Computed values

Compound	System	Theory	Remark	Result
regular O atom (as a self-trapping site) near the interface of amorphous HfO2 on amorphous SiO2	2-coordinated site (all Hf) in amorphous HfO<sub>2</sub>, 4.6 Å away from interface 2	TASK	one site in one model; one charge is only metastable; the glass itself may hold the carrier; the same calculation in HSE06 missed its lab check	ε(+1/0) − E<sub>VBM</sub>, a-HfO<sub>2</sub> -0.30 eV
O vacancy in the vicinity of the a-Al<sub>2</sub>O<sub>3</sub>/a-HfO<sub>2</sub> interface	3-coordinated site (all Al) in amorphous Al<sub>2</sub>O<sub>3</sub>, 1.9 Å away from interface 1	TASK	one site in one model; a metastable level in HSE06; the same calculation in HSE06 missed its lab check	ε(+1/0) − E<sub>VBM</sub>, a-HfO<sub>2</sub> 3.27 eV
an As vacancy near the interface of HfO2 on GaAs(110)	7.1 Å into the GaAs from interface 1, the upper (110) face of GaAs against HfO2, at a site bonded to 4 Ga	HSE06	one site in one model; a metastable level; this method missed its lab check	ε(+1/0) − E<sub>VBM</sub>, a-HfO<sub>2</sub> 4.14 eV; (+1/0) charge transition level below the CBM of amorphous HfO<sub>2</sub> 1.41 eV; 0/-1 trap level above the GaAs valence band edge 0.54 eV; (0/-1) charge transition level below the CBM of GaAs 0.71 eV; ε(0/-1) − E<sub>VBM</sub>, a-HfO<sub>2</sub> 3.94 eV; (0/-1) charge transition level below the CBM of amorphous HfO<sub>2</sub> 1.62 eV
interstitially incorporated H close to where an amorphous HfO<sub>2</sub> film meets a single layer of MoS<sub>2</sub>	0.4 Å from interface 2 on the monolayer MoS<sub>2</sub> side, q = +1: bonded to 1 O, q = -1: bonded to 1 Hf	HSE06+D3(BJ)	one site in one model; one charge is only metastable; this method missed its lab check	ε(+1/-1) − E<sub>VBM</sub>, a-HfO<sub>2</sub> 3.92 eV; (+1/-1) charge transition level below the CBM of amorphous HfO<sub>2</sub> 1.63 eV